Crystal & Space group & Case & Method & Result \\
\hline
TiW2MoS8 & P3m1 & uniaxial [11-20] strain of +3%, laterally clamped & optB88-vdW & theoretical energy band gap 0.00 eV \\
Co2Cu2InGa & P-6m2 & - & WC & Fermi-level density of states 0.581 states/eV per atom; DOS spin polarization near EF -23.52 %; highest spin magnetic moment among all atomic sites 1.098 μ_B \\